Computed values

With r2SCAN+rVV10, we obtain for polar orthorhombic (Pca21) Hf0.5Zr0.5O2 with Be on 3.12% of the cation sites and compensating vacancies on 1.56% of the O sites ((111) film at -2% biaxial strain, one quasi-random Zr16Hf15BeO63 cell) (remark: not checked against measurements) a mean static relative permittivity at constant strain of 22.4, a static dielectric constant perpendicular to the film plane at constant strain of 23.2, a mean high-frequency relative permittivity of 4.84, an εa at fixed strain (static, long axis) of 19.7, an εb at fixed strain (static) of 23.1 and a static k value along the polar c axis at fixed strain of 24.5.
Calculations on gaseous ReO2Cl3 (name: trichlorodioxorhenium) with ωB97M-V without VV10//ωB97X-D3(BJ) yield a μ_tot of 0.22 D.